Computed values

| Formula | Symmetry | Method | Result |
|---|---|---|---|
| cubic H$_{6}$IrRbSr | F-43m, cubic | r2SCAN | n(Rb 4p) per atom summed over filled states 6.0; centre of gravity of the occupied Rb 4p states with respect to the top of the valence band -9.10 eV; n(Ir 5d) per atom summed over filled states 8.2; centre of gravity of the occupied Ir 5d states with respect to the top of the valence band -1.00 eV; n(H 1s) per atom summed over filled states 1.3; centre of gravity of the occupied H 1s states with respect to the top of the valence band -2.13 eV |
| rhombohedral AsCsPb | R3m, rhombohedral | HSE06 | computed minimum direct band gap 0.93 eV; bandgap calculated with spin–orbit coupling (SOC) 0.49 eV; computed direct gap E$_{g}$,dir with spin-orbit coupling included 0.53 eV |